Calculated properties

crystal	symmetry	system	method	remark	mean phonon-defect scattering rate τ⁻¹ at 2 THz from the mass perturbation VM alone [ns⁻¹]	mean phonon-defect scattering rate τ⁻¹ at 3 THz from the mass perturbation VM alone [ns⁻¹]	mean phonon-defect scattering rate τ⁻¹ at 4 THz from the mass perturbation VM alone [ns⁻¹]	mean phonon-defect scattering rate τ⁻¹ at 6 THz from the mass perturbation VM alone [ns⁻¹]	mean phonon-defect scattering rate τ⁻¹ at 8 THz from the mass perturbation VM alone [ns⁻¹]	mean phonon-defect scattering rate τ⁻¹ at 12 THz from the mass perturbation VM alone [ns⁻¹]
3C-SiC	F-43m	K on Si's site, charge +1, 2 unpaired electrons, no free-carrier scattering, 1e20 defects/cm³	r2SCAN + T-matrix and Boltzmann transport	this method missed its lab check on dopants that give free carriers; leaves out scattering by the defect's spin or reorientation	0.011	0.059	0.22	1.9	14	18